Calculated properties

Calculations on BeZnTe2 in Pmn21 (+2.4% uniaxial strain along [001], other dimensions held) with DFT (PBEsol) yield an energy relative to the unstrained structure of 3.662 meV/atom and a uniaxial stress (+ tensile, − compressive) of 1.951 GPa.